Simulation summary

Cd3ZnSeTe3 in R3m
functional: Stillinger-Weber (force field)
remark: without LO-TO splitting
maximum zone-center phonon frequency (no LO-TO splitting): 287 cm-1

monoclinic SrN3Br in P21/m, no. 11
functional: DFT-r2SCAN
remark: without LO-TO splitting
maximum zone-center phonon frequency (no LO-TO splitting): 2153 cm-1

Ta4FeCo in I422, +3% shear strain between [110] and [001]
functional: DFT-r2SCAN
remark: without LO-TO splitting
maximum zone-center phonon frequency (no LO-TO splitting): 304 cm-1

cubic CaAl2La intermetallic in Fm-3m, no. 225
functional: DFT-r2SCAN
remark: without LO-TO splitting
maximum zone-center phonon frequency (no LO-TO splitting): 221 cm-1

rhombohedral MgHg3SeTe3 in R3m, no. 160, biaxially strained by -0.8% in the (0001) plane
functional: DFT-PBEsol
remark: without LO-TO splitting
maximum zone-center phonon frequency (no LO-TO splitting): 257 cm-1

delta′-dititanium nitride in I41/amd, no. 141
functional: DFT-HSE06
remark: without LO-TO splitting
maximum zone-center phonon frequency (no LO-TO splitting): 656 cm-1

Zr3Zn in Pm-3m
functional: PET-OMat-S (machine-learned potential)
remark: without LO-TO splitting
maximum zone-center phonon frequency (no LO-TO splitting): 182 cm-1

orthorhombic strontium platinum oxide (SrPtO3) in Cmcm, no. 63
functional: DFT-PBEsol
remark: without LO-TO splitting
maximum zone-center phonon frequency (no LO-TO splitting): 625 cm-1

trigonal TaMo4CN4 in P3m1, no. 156
functional: SevenNet-0 (machine-learned potential)
remark: without LO-TO splitting
maximum zone-center phonon frequency (no LO-TO splitting): 619 cm-1

MgCrO2 in P4/mmm
functional: DFT-HSE06
remark: not the ground state; doubtful: it relaxed to a cell whose proportions differ from the given one's by over 8%; without LO-TO splitting
maximum zone-center phonon frequency (no LO-TO splitting): 569 cm-1

cubic TiTaCr4 intermetallic in F-43m, no. 216, (110)-plane biaxial strain: +2%, cell clamped out of plane
functional: MACE-MPA-0 (machine-learned potential)
remark: without LO-TO splitting
maximum zone-center phonon frequency (no LO-TO splitting): 280 cm-1

In4As2NP in Cm, +3% uniaxial strain along [001]
functional: DFT-r2SCAN
remark: without LO-TO splitting
maximum zone-center phonon frequency (no LO-TO splitting): 446 cm-1

rhombohedral Cd4ZnSe2Te3 in R3m, no. 160
functional: DFT-r2SCAN
remark: without LO-TO splitting
maximum zone-center phonon frequency (no LO-TO splitting): 215 cm-1

rhombohedral cadmium zinc oxide (CdZn3O4) in R-3m, no. 166
functional: DFT-r2SCAN
remark: without LO-TO splitting
maximum zone-center phonon frequency (no LO-TO splitting): 526 cm-1

monoclinic Cd3In2GaP3Se3 in Cm, no. 8, 3 GPa
functional: DFT-PBEsol
remark: without LO-TO splitting
maximum zone-center phonon frequency (no LO-TO splitting): 369 cm-1

Zr2VN in Immm
functional: DFT-PBEsol
remark: without LO-TO splitting
maximum zone-center phonon frequency (no LO-TO splitting): 733 cm-1